WNi9Si2 (space group P4/mmm)
functional: r2SCAN
n(W 5d) per atom summed over filled states: 5.1
barycentre of the filled part of the W 5d band referenced to the Fermi energy: -4.25 eV
n(Ni 3d) per atom summed over filled states: 8.8
barycentre of the filled part of the Ni 3d band referenced to the Fermi energy: -2.60 eV
n(Si 3p) per atom summed over filled states: 3.1
barycentre of the filled part of the Si 3p band referenced to the Fermi energy: -5.29 eV

LaZnSn (space group P6_3/mmc)
functional: r2SCAN
average Bader charge of La: 1.46 e
average Bader charge of Zn: -0.45 e
average Bader charge of Sn: -1.01 e

KAtO3 (space group R3m)
functional: HSE06
calculated lowest direct bandgap: 2.09 eV
calculated band gap including spin-orbit coupling: 0.88 eV
calculated direct band gap with SOC: 0.88 eV

LaIr5P2 (space group Immm)
functional: r2SCAN
crystallographic density D_x: 15.1 g/cm^3

C6H4CrErNO6 (space group P2_12_12_1)
functional: r²SCAN+rVV10
E_form: -1.1 eV/atom

PdCrTiO6 (space group P4_2nm)
functional: r2SCAN
paramagnetic Curie temperature θ_p: 25 K

Ba4Mg3Zn2 (space group C2/m)
functional: r2SCAN
net magnetic moment μ: 0.0 μ_B/atom

Ba2Pt4AgSb3 (space group P-4m2)
functional: r2SCAN
density of states at the Fermi level: 0.41 per eV per atom

Ti3TaNb4 (space group Immm)
functional: r2SCAN
B_0: 147 GPa

LaYAu4 (space group P4/mmm)
functional: r2SCAN
optical reflectivity R at 450 nm: 48 %
optical reflectivity R at 550 nm: 42 %
optical reflectivity R at 633 nm: 52 %
optical reflectivity R at 650 nm: 52 %

NbVMoRu (space group F-43m)
functional: r2SCAN
imaginary part of the interband dielectric function at 0.5 eV: 102
imaginary part of the interband dielectric function at 0.75 eV: 73
imaginary part of the interband dielectric function at 1 eV: 67
imaginary part of the interband dielectric function at 1.25 eV: 92
imaginary part of the interband dielectric function at 1.5 eV: 48
imaginary part of the interband dielectric function at 2 eV: 34

Y2MgRhO6 (space group R3)
functional: r2SCAN
zz component of the Mg electric-field-gradient tensor in its principal axis system: 0.43 ×10²¹ V/m²
Mg quadrupolar asymmetry parameter η_Q: 0.34
size of the Mg NMR quadrupolar coupling C_Q: 2.08 MHz
frequency of the uppermost Mg NQR line: 0.612 MHz
zz component of the Rh electric-field-gradient tensor in its principal axis system: -18.3 ×10²¹ V/m²
Rh quadrupolar asymmetry parameter η_Q: 0.07